Task: estimate the PBEsol result for a single Ag adatom on monolayer h-BN under 1.5% of biaxial tension (remark: the same calculation in r2SCAN+rVV10 missed its lab check on barriers).
Answer: Ed (hopping, easiest direction) 0.015 eV